Computed values

Ca1 Cd1 Ni4 O8 in F-43m, No. 216; CHGNet 0.3.0 (machine-learned potential); lowest optical-branch frequency at the BZ center (negative for an imaginary mode) -122.8 1/cm
Ge3 Nb1 Si7 W4 in Cm, No. 8; PET-OMat-S (machine-learned potential); lowest optical-branch frequency at the BZ center (negative for an imaginary mode) 97.40 1/cm
Ba2 O6 Ti1 Zr1 in Fm-3m, No. 225, +1% equibiaxial strain in (001); GGA-PBEsol; lowest optical-branch frequency at the BZ center (negative for an imaginary mode) 59.07 1/cm
As1 In2 P1 in P3m1, No. 156, (0001)-plane biaxial strain: +3%, cell clamped out of plane; r²SCAN; lowest optical-branch frequency at the BZ center (negative for an imaginary mode) 31.37 1/cm
indium monosulfide (InS) in P-6m2, No. 187, (0001)-plane biaxial strain: +3%, cell clamped out of plane; PBE+D3(BJ); lowest optical-branch frequency at the BZ center (negative for an imaginary mode) 20.77 1/cm
Al1 As1 B1 N1 in R3m, No. 160, -0.75% equibiaxial strain in (0001); CHGNet 0.3.0 (machine-learned potential); lowest optical-branch frequency at the BZ center (negative for an imaginary mode) 137.4 1/cm
C1 Hf2 N4 Nb3 in Cm, No. 8; PET-MAD-S 1.6 (machine-learned potential); lowest optical-branch frequency at the BZ center (negative for an imaginary mode) 107.8 1/cm
magnesium silicon nitride (MgSiN2) in P3m1, No. 156; GGA-PBE; lowest optical-branch frequency at the BZ center (negative for an imaginary mode) 207.7 1/cm; ε∞ (isotropic average) 4.750
O6 Sc1 Sr2 Ta1 in Pmm2, No. 25; MACE-MPA-0 (machine-learned potential); lowest optical-branch frequency at the BZ center (negative for an imaginary mode) -56.06 1/cm
zirconium diselenide (ZrSe2) in P-3m1, No. 164, uniaxial strain ε = -4.5% along [11-20]; CHGNet 0.3.0+D3(BJ) (machine-learned potential); lowest optical-branch frequency at the BZ center (negative for an imaginary mode) 86.41 1/cm
Ge1 Si2 Sn1 in P-4m2, No. 115, +0.5% equibiaxial strain in (110); PET-MAD-S 1.6 (machine-learned potential); lowest optical-branch frequency at the BZ center (negative for an imaginary mode) 87.77 1/cm
Ba3 Hf1 O9 Zr2 in Cmmm, No. 65; MACE-MPA-0 (machine-learned potential); lowest optical-branch frequency at the BZ center (negative for an imaginary mode) 74.68 1/cm
B2 La1 in I4/mmm, No. 139; PW91; lowest optical-branch frequency at the BZ center (negative for an imaginary mode) 141.8 1/cm
wurtzite ZnO in P63mc; vdW-DF-C09; lowest optical-branch frequency at the BZ center (negative for an imaginary mode) 52.20 1/cm
Cs1 F2 K1 in P4/mmm, No. 123; GGA-PBEsol; lowest optical-branch frequency at the BZ center (negative for an imaginary mode) -28.13 1/cm
Al5 As4 P1 in R3m, No. 160; GGA-PBEsol; lowest optical-branch frequency at the BZ center (negative for an imaginary mode) 51.52 1/cm; ε∞ (isotropic average) 9.289; polarization-averaged long-wavelength refractive index 3.048
Ge1 Si1 in R-3m, No. 166, (10-10)-plane biaxial strain: +3%, cell clamped out of plane; LDA; lowest optical-branch frequency at the BZ center (negative for an imaginary mode) 88.56 1/cm
Ge3 Sn1 in P63mc, No. 186; GFN1-xTB (tight binding); lowest optical-branch frequency at the BZ center (negative for an imaginary mode) 29.59 1/cm
C1 Cr1 N1 Nb1 in R3m, No. 160; PET-OMat-S (machine-learned potential); lowest optical-branch frequency at the BZ center (negative for an imaginary mode) 165.2 1/cm
La1 Lu1 O8 Ta2 in P2, No. 3; MACE-MPA-0 (machine-learned potential); lowest optical-branch frequency at the BZ center (negative for an imaginary mode) 16.61 1/cm
Cu2 Ge1 O6 Sn1 in R3, No. 146; GGA-PBEsol; lowest optical-branch frequency at the BZ center (negative for an imaginary mode) 127.3 1/cm
Hg2 S4 Se1 Zn3 in R3m, No. 160; Stillinger-Weber (force field); lowest optical-branch frequency at the BZ center (negative for an imaginary mode) 38.73 1/cm
Si3H, sheet, +2% biaxial strain in its plane; LDA; lowest optical-branch frequency at the BZ center (negative for an imaginary mode) 68.32 1/cm
C15 NaPt2 in Fd-3m; GGA-PBE; lowest optical-branch frequency at the BZ center (negative for an imaginary mode) 71.55 1/cm